Sr2WAgO6 [C2/m] by PET-MAD-S 1.6 (machine-learned potential) -> arithmetic mean of the Voigt and Reuss shear moduli 35.18 GPa, Young's modulus (Voigt–Reuss–Hill average) 95.21 GPa, Poisson's ratio νH in the Hill approximation 0.353, speed of sound (longitudinal, polycrystalline) 4.768 km s⁻¹, shear sound speed (polycrystalline) 2.272 km s⁻¹, Debye temperature from elastic constants 317.9 K
monoclinic BePb2SnTe4 [P2/m] by MACE-MPA-0 (machine-learned potential) -> arithmetic mean of the Voigt and Reuss shear moduli 14.20 GPa, Young's modulus (Voigt–Reuss–Hill average) 36.90 GPa, Poisson's ratio νH in the Hill approximation 0.299, speed of sound (longitudinal, polycrystalline) 2.651 km s⁻¹, shear sound speed (polycrystalline) 1.420 km s⁻¹, Debye temperature from elastic constants 150.3 K
fluorite-type MgF2 [Fm-3m] by rVV10 -> arithmetic mean of the Voigt and Reuss shear moduli 37.33 GPa, Young's modulus (Voigt–Reuss–Hill average) 100.8 GPa, C11 279.2 GPa, C12 29.44 GPa, C44 11.38 GPa [lab value: MgF2 (P42/mnm): shear modulus 54.5 GPa (polycrystal), Young's modulus 137 GPa]
TiCu4Cd [F-43m], on the lattice of ZrCu4Cd by MACE-MPA-0 (machine-learned potential) -> arithmetic mean of the Voigt and Reuss shear moduli 42.12 GPa, Young's modulus (Voigt–Reuss–Hill average) 108.2 GPa, C11 125.1 GPa, C12 62.49 GPa, C44 51.40 GPa, Poisson's ratio νH in the Hill approximation 0.284
orthorhombic Sr2CdSb2 [Cmc21] by DFT (r2SCAN) -> arithmetic mean of the Voigt and Reuss shear moduli 20.30 GPa, Young's modulus (Voigt–Reuss–Hill average) 50.83 GPa, Poisson's ratio νH in the Hill approximation 0.252, speed of sound (longitudinal, polycrystalline) 3.443 km s⁻¹, shear sound speed (polycrystalline) 1.982 km s⁻¹
tetragonal NbRuCu [I4mm] by MACE-MPA-0 (machine-learned potential) -> arithmetic mean of the Voigt and Reuss shear moduli 66.04 GPa, Young's modulus (Voigt–Reuss–Hill average) 176.0 GPa, C11 212.1 GPa, C12 173.4 GPa, C13 120.7 GPa, C33 331.8 GPa
tetragonal MoMnIr2 [P4/mmm] by MACE-MPA-0 (machine-learned potential) -> arithmetic mean of the Voigt and Reuss shear moduli 169.0 GPa, Young's modulus (Voigt–Reuss–Hill average) 415.3 GPa, C11 396.7 GPa, C12 160.5 GPa, C13 173.4 GPa, C33 506.3 GPa
cubic MnCu2Ga [Fm-3m], initially in the Fm-3m phase by MACE-MPA-0 (machine-learned potential) -> arithmetic mean of the Voigt and Reuss shear moduli 33.84 GPa, Young's modulus (Voigt–Reuss–Hill average) 92.30 GPa, C11 123.8 GPa, C12 107.7 GPa, C44 78.41 GPa, Poisson's ratio νH in the Hill approximation 0.364
hexagonal MoGe2 [P6222] by PET-OMAD-S (machine-learned potential) -> arithmetic mean of the Voigt and Reuss shear moduli 107.4 GPa, Young's modulus (Voigt–Reuss–Hill average) 266.9 GPa, C11 303.5 GPa, C12 78.64 GPa, C13 116.0 GPa, C33 334.6 GPa
monoclinic SrMg3SnN4 [Cm] by DFT (PBEsol) -> arithmetic mean of the Voigt and Reuss shear moduli 49.11 GPa, Young's modulus (Voigt–Reuss–Hill average) 127.0 GPa, Poisson's ratio νH in the Hill approximation 0.293, speed of sound (longitudinal, polycrystalline) 6.173 km s⁻¹, shear sound speed (polycrystalline) 3.342 km s⁻¹
IrCo2AgAl4 [C2] by MACE-MPA-0 (machine-learned potential) -> arithmetic mean of the Voigt and Reuss shear moduli 57.72 GPa, Young's modulus (Voigt–Reuss–Hill average) 154.8 GPa, ω_max(Γ) of the simulation cell 343.8 cm-1, total energy with respect to the R-3m-ordered phase -3.596 meV/atom, Poisson's ratio νH in the Hill approximation 0.341, speed of sound (longitudinal, polycrystalline) 5.394 km s⁻¹
Ti2Cu3 [Cmcm] by EAM (force field) (remark: doubtful: it relaxed to a cell whose proportions differ from the given one's by over 8%) -> arithmetic mean of the Voigt and Reuss shear moduli 29.98 GPa, Young's modulus (Voigt–Reuss–Hill average) 82.62 GPa, Poisson's ratio νH in the Hill approximation 0.378, speed of sound (longitudinal, polycrystalline) 4.779 km s⁻¹, shear sound speed (polycrystalline) 2.117 km s⁻¹, Debye temperature from elastic constants 293.6 K
rhombohedral Ga3Ge2 [R-3m] by MACE-MPA-0 (machine-learned potential) (remark: doubtful: it relaxed to a cell whose proportions differ from the given one's by over 8%) -> arithmetic mean of the Voigt and Reuss shear moduli 11.14 GPa, Young's modulus (Voigt–Reuss–Hill average) 30.64 GPa, C11 65.85 GPa, C12 31.31 GPa, C13 38.05 GPa, C33 38.84 GPa
orthorhombic ZrNAt [Pmmn] by PET-MAD-S 1.6+D3(BJ) (machine-learned potential) -> arithmetic mean of the Voigt and Reuss shear moduli 27.53 GPa, Young's modulus (Voigt–Reuss–Hill average) 67.82 GPa, Poisson's ratio νH in the Hill approximation 0.232
tetragonal Fe5GaGe2 [I4/mmm] by DFT (PBEsol) -> arithmetic mean of the Voigt and Reuss shear moduli 118.4 GPa, Young's modulus (Voigt–Reuss–Hill average) 303.2 GPa, C11 350.1 GPa, C12 172.9 GPa, C13 169.2 GPa, C33 351.3 GPa
rhombohedral B7PAs2Sb4 [R3m] by PET-OMAD-S (machine-learned potential) -> arithmetic mean of the Voigt and Reuss shear moduli 82.27 GPa, Young's modulus (Voigt–Reuss–Hill average) 199.4 GPa, C11 231.2 GPa, C12 60.48 GPa, C13 47.46 GPa, C33 266.2 GPa
rhombohedral Zr3Si4C7 [R3m] by SevenNet-0 (machine-learned potential) -> arithmetic mean of the Voigt and Reuss shear moduli 59.03 GPa, Young's modulus (Voigt–Reuss–Hill average) 160.2 GPa, C11 299.5 GPa, C12 134.7 GPa, C13 118.8 GPa, C33 343.8 GPa
Sr3Mg2Ag2P4 [P-3m1] by DFT (PBEsol) -> arithmetic mean of the Voigt and Reuss shear moduli 41.12 GPa, Young's modulus (Voigt–Reuss–Hill average) 100.8 GPa, C11 132.2 GPa, C12 44.91 GPa, C13 30.59 GPa
orthorhombic Li2CdSiSe2Te2 [Fmm2] by SG4 -> arithmetic mean of the Voigt and Reuss shear moduli 11.54 GPa, Young's modulus (Voigt–Reuss–Hill average) 30.89 GPa, Poisson's ratio νH in the Hill approximation 0.339, speed of sound (longitudinal, polycrystalline) 3.251 km s⁻¹, shear sound speed (polycrystalline) 1.606 km s⁻¹
Au7Cu [Fmmm] by EAM (force field) -> arithmetic mean of the Voigt and Reuss shear moduli 31.73 GPa, Young's modulus (Voigt–Reuss–Hill average) 89.48 GPa, Poisson's ratio νH in the Hill approximation 0.410, speed of sound (longitudinal, polycrystalline) 3.369 km s⁻¹, shear sound speed (polycrystalline) 1.317 km s⁻¹, Debye temperature from elastic constants 175.1 K
trigonal BaMgAg2Nb2O8 [P-3] by SevenNet-0 (machine-learned potential) -> arithmetic mean of the Voigt and Reuss shear moduli 13.15 GPa, Young's modulus (Voigt–Reuss–Hill average) 37.20 GPa, C11 102.8 GPa, C12 81.08 GPa, C13 47.66 GPa, C33 98.81 GPa
cubic NbO2 [Fm-3m] by PET-OMat-S (machine-learned potential) -> arithmetic mean of the Voigt and Reuss shear moduli 145.3 GPa, Young's modulus (Voigt–Reuss–Hill average) 369.1 GPa, relative total energy (I41/a phase taken as zero) 167.1 meV/atom, Poisson's ratio νH in the Hill approximation 0.271, speed of sound (longitudinal, polycrystalline) 8.449 km s⁻¹, shear sound speed (polycrystalline) 4.738 km s⁻¹ [lab value: NbO2 (tetragonal, I41/a): shear modulus 97.19 GPa (296 K, Hill average from single-crystal constants, ultrasonic pulse), Poisson's ratio 0.318 (298 K, Hill average from single-crystal constants, ultrasonic pulse), longitudinal speed of sound 7.877 km/s (298 K, Hill average from single-crystal constants, ultrasonic pulse), transverse speed of sound 4.069 km/s (298 K, Hill average from single-crystal constants, ultrasonic pulse)]
orthorhombic Pd2PtNiSi4 [Amm2] by PET-OMat-S (machine-learned potential) -> arithmetic mean of the Voigt and Reuss shear moduli 50.25 GPa, Young's modulus (Voigt–Reuss–Hill average) 136.2 GPa, Poisson's ratio νH in the Hill approximation 0.356, speed of sound (longitudinal, polycrystalline) 5.085 km s⁻¹, shear sound speed (polycrystalline) 2.407 km s⁻¹, Debye temperature from elastic constants 335.7 K
tetragonal CdAl2Te4 [P-42m], fixed ZnAl2Te4 cell by PET-OMAD-S (machine-learned potential) -> arithmetic mean of the Voigt and Reuss shear moduli 17.84 GPa, Young's modulus (Voigt–Reuss–Hill average) 46.93 GPa, C11 62.14 GPa, C12 42.76 GPa, C13 31.97 GPa, C33 49.99 GPa